First-principles data

We ran DFT (r2SCAN) on monoclinic Zn<sub>5</sub>Ni<sub>2</sub>Ti<sub>4</sub> (P2/m, No. 10) and found that its local magnetic moment on Ni is -0.08 μB.

When orthorhombic Ti<sub>2</sub>InF<sub>8</sub> (Immm, No. 71) is calculated with r2SCAN+U, the local magnetic moment on Ti is 0.35 μB.